Ti2VIr2CuAl2 in #115 was studied in r2SCAN meta-GGA (remark: metallic, and in good metals electrons carry most of the heat), where its bulk/shear modulus ratio equals 2.02, its P-wave velocity V_P equals 5.82 km s⁻¹, its speed of sound (transverse waves) equals 3.17 km s⁻¹, its mean acoustic wave velocity equals 3.54 km s⁻¹, its characteristic Debye temperature Θ equals 436 K and its theoretical minimum κ_L equals 1.2 W/(m·K).

Pd2AgSn in #225 was studied in r2SCAN meta-GGA (remark: metallic, and in good metals electrons carry most of the heat), where its bulk/shear modulus ratio equals 5.36, its P-wave velocity V_P equals 4.06 km s⁻¹, its speed of sound (transverse waves) equals 1.57 km s⁻¹, its mean acoustic wave velocity equals 1.78 km s⁻¹, its characteristic Debye temperature Θ equals 207 K and its theoretical minimum κ_L equals 0.61 W/(m·K).

ScGa2AlO6 in #15 was studied in r2SCAN meta-GGA, where its bulk/shear modulus ratio equals 2.19, its P-wave velocity V_P equals 7.88 km s⁻¹, its speed of sound (transverse waves) equals 4.19 km s⁻¹, its mean acoustic wave velocity equals 4.69 km s⁻¹, its characteristic Debye temperature Θ equals 632 K and its theoretical minimum κ_L equals 1.9 W/(m·K).

Ba3SrNb2O9 in P63/m was studied in r2SCAN meta-GGA, where its bulk/shear modulus ratio equals 2.32, its P-wave velocity V_P equals 5.05 km s⁻¹, its speed of sound (transverse waves) equals 2.64 km s⁻¹, its mean acoustic wave velocity equals 2.96 km s⁻¹, its characteristic Debye temperature Θ equals 346 K and its theoretical minimum κ_L equals 0.89 W/(m·K).